DFT results

Cu2TeSe6 (No. 162)
functional: DFT-PBEsol
calculated band gap: 0.00 eV

InScGe2O7 (No. 5), C2 ordering, 100% unlike pairs
functional: DFT (LDA)
calculated band gap: 2.89 eV

Cr3C2 (No. 63), +1% (001) biaxial strain
functional: HSE12
calculated band gap: 0.00 eV
lab value: unstrained Cr3C2 (Pnma): band gap 0 eV (metallic, no gap)

Cd4MgHgBe2Te8 (Imm2), +1.2% shear strain between [001] and [010]
functional: EV93
calculated band gap: 1.31 eV

NaLiSc2S4 (No. 156), -4.5% (0001) biaxial strain
functional: sX-LDA
calculated band gap: 1.71 eV

In2Al5As4Sb3 (R3m)
functional: DFT-HSE06
calculated band gap: 0.31 eV

YSc6InN8 (No. 12)
functional: PBE0
calculated band gap: 2.14 eV

SiPd2 (I4/mmm)
functional: DFT-PBEsol
calculated band gap: 0.00 eV
lab value: SiPd2 (P-62m): band gap 0 eV (a metal, no gap)

VTa2TiN4 (No. 156)
functional: TM
calculated band gap: 0.00 eV

PtAu (No. 221)
functional: DFT-PBEsol
calculated band gap: 0.00 eV
lab value: Au0.5Pt0.5 (alloy): band gap 0 eV (metallic, no gap)

Cd6S5Te (No. 5)
functional: LAK
calculated band gap: 1.58 eV

Lu2C3N6 (C2/m)
functional: DFT-HSE06
calculated band gap: 3.65 eV